Calculated properties

A Ta atom (bonded to 5 N at 2.17 to 2.50 Å and 1 O at 2.27 Å; in the electrode's outer plane) in a stack of metal-insulator-metal stack (monoclinic HfO2(001), TaN(001) electrodes) was studied in r²SCAN ΔSCF (remark: atoms' shifts narrowly missed their lab check; one small model of the interface; the stack has a lower, rebuilt form), where its ΔEB(Ta 4f) relative to TaF5 vapor (solid referred to the Fermi level, vapor to the vacuum level) equals -11.84 eV and its ΔEB(Ta 4f) relative to the mean line inside the electrode equals 0.11 eV.
Within r²SCAN ΔSCF, the mean line of the regular Ta atoms inside the electrode in a stack of TaN(001)/a-Al2O3/TaN(001) stack with 4.8 extra O atoms per nm² (remark: one small model of the interface; the stack has a lower, rebuilt form) is found to have a ΔEB(Ta 4f) relative to TaF5 vapor (solid referred to the Fermi level, vapor to the vacuum level) of -11.74 eV.
Within PBEsol ΔSCF on r²SCAN geometries, the mean line of the regular Ta atoms inside the electrode in a stack of TaN(001)/a-SiO2/TaN(001) stack with 4.0 extra O atoms per nm² (remark: one small model of the interface) is found to have a ΔEB(Ta 4f) relative to TaF5 vapor (solid referred to the Fermi level, vapor to the vacuum level) of -11.35 eV.